DFT results

With a learned potential, we obtain for amorphous As60S40 a density (d) of 3.488 g/cm^3, a total atomic number density of 36.36 atoms/nm³ and an average coordination number of 2.604.

With DFT-r2SCAN, we obtain for a-Se0.52Ge0.26Te0.22 (remark: a learned potential made the glass) a zero-frequency dielectric constant of 10.0.

Calculations on a-Y0.38Si0.32Al0.3O1.66 with r²SCAN+rVV10 (remark: a learned potential made the glass) yield a mass per unit volume of 3.812 g/cm^3, an elastic modulus of 111 GPa, an average cation coordination number of 5.06, an average bond length of 2.005 Å and an energy of formation ΔEf of -3.39 eV per atom.

Calculations on a-La0.75Ti0.25O1.63 with DFT-r2SCAN (remark: a learned potential made the glass) yield a zero-frequency dielectric constant of 23.5.

With r²SCAN with HSE06's shift, we obtain for amorphous Sb40S50Te10 (remark: a learned potential made the glass; this method failed a lab check: Tauc gap, between like materials) a calculated Tauc gap energy ET of 1.52 eV.

Calculations on a-Si0.64Ge0.27B0.09O1.96 with r²SCAN+rVV10 (remark: a learned potential made the glass) yield a mass per unit volume of 2.538 g/cm^3, an elastic modulus of 48.2 GPa, an average cation coordination number of 3.93, an average bond length of 1.640 Å and an energy of formation ΔEf of -2.57 eV per atom.

With DFT-r2SCAN, we obtain for non-crystalline Si-Al-Y-O (cation ratio Si:Al:Y = 62:30:8) (remark: a learned potential made the glass) a zero-frequency dielectric constant of 5.77.

With r²SCAN+D3, we obtain for a-Se0.535As0.24Ge0.115Sb0.11 (remark: a learned potential made the glass) a per-atom formation energy of -0.100 eV per atom.

Calculations on amorphous silicon aluminum boron oxynitride (Si0.63Al0.27B0.1O0.591N0.816) with r²SCAN with HSE06's shift (remark: a learned potential made the glass) yield a calculated Tauc gap energy ET of 5.05 eV and a n at 633 nm of 1.843.

With r²SCAN+rVV10, we obtain for a-Al0.51Ge0.49O1.75 (remark: a learned potential made the glass) a mass per unit volume of 3.779 g/cm^3, an elastic modulus of 98.2 GPa, an average cation coordination number of 4.53, an average bond length of 1.803 Å and an energy of formation ΔEf of -2.39 eV per atom.

Calculations on amorphous Bi38Pb37Ti25 oxide with r²SCAN+rVV10 (remark: a learned potential made the glass) yield a mass per unit volume of 7.644 g/cm^3, an elastic modulus of 49.1 GPa, an average cation coordination number of 4.97, an average bond length of 2.234 Å and an energy of formation ΔEf of -1.90 eV per atom.

With r²SCAN with HSE06's shift, we obtain for amorphous Zr41Ti34Hf25 oxide (remark: a learned potential made the glass) a calculated Tauc gap energy ET of 4.30 eV and a n at 633 nm of 2.235.